Computed values

1. otherwise H-covered 4H-SiC(000-1), reaction C2H5* → H* + C2H4(g) (β-hydride elimination; the group's β H atom goes to the C atom that bore the alkyl) at two neighbouring top atoms (C-C2H5 and C-H), 0.98 nm² cell: r2SCAN+rVV10 (remark: not checked against measurements) reaction energy to the separated products 0.91 eV, E_rxn, adsorbed final state, no desorption 0.74 eV, desorption energy of the gaseous product 0.16 eV